DFT results

When BiEuBa₂O₆ [No. 2] is calculated with DFT-r2SCAN, the mean Bader atomic volume of barium is 23.8 Å³, the mean Bader atomic volume of europium is 14.5 Å³, the mean Bader atomic volume of bismuth is 12.2 Å³ and the mean Bader atomic volume of oxygen is 14.7 Å³.
When Na₂CuN₄O₁₂ [No. 14] is calculated with r2SCAN+U, the mean Bader atomic volume of sodium is 8.7 Å³, the mean Bader atomic volume of copper is 10.5 Å³, the mean Bader atomic volume of nitrogen is 5.7 Å³ and the mean Bader atomic volume of oxygen is 15.1 Å³.
We ran DFT-r2SCAN on In₅Ag₂Ca [No. 71] and found that its mean Bader atomic volume of calcium is 17.2 Å³, its mean Bader atomic volume of silver is 25.2 Å³ and its mean Bader atomic volume of indium is 25.6 Å³.
When PtGeTe₄ [No. 12] is calculated with r2SCAN+rVV10, the mean Bader atomic volume of platinum is 21.0 Å³, the mean Bader atomic volume of germanium is 17.8 Å³ and the mean Bader atomic volume of tellurium is 29.4 Å³.
When CsRuN₆H₁₈Cl₄O₈ [No. 148] is calculated with r2SCAN+rVV10, the mean Bader atomic volume of cesium is 36.0 Å³, the mean Bader atomic volume of ruthenium is 12.9 Å³, the mean Bader atomic volume of oxygen is 17.1 Å³, the mean Bader atomic volume of nitrogen is 14.0 Å³, the mean Bader atomic volume of hydrogen is 3.4 Å³ and the mean Bader atomic volume of chlorine is 20.0 Å³.
When Au₃Sr₂Ba₂ [No. 199] is calculated with DFT-r2SCAN, the mean Bader atomic volume of barium is 29.9 Å³, the mean Bader atomic volume of strontium is 22.6 Å³ and the mean Bader atomic volume of gold is 44.9 Å³.
When lithium zinc nitride (LiZnN) [No. 216] is calculated with DFT-r2SCAN, the mean Bader atomic volume of lithium is 2.7 Å³, the mean Bader atomic volume of zinc is 11.6 Å³ and the mean Bader atomic volume of nitrogen is 14.5 Å³.
When Rh₄Ni₃W [No. 51] is calculated with DFT-r2SCAN, the mean Bader atomic volume of tungsten is 13.0 Å³, the mean Bader atomic volume of nickel is 10.6 Å³ and the mean Bader atomic volume of rhodium is 14.6 Å³.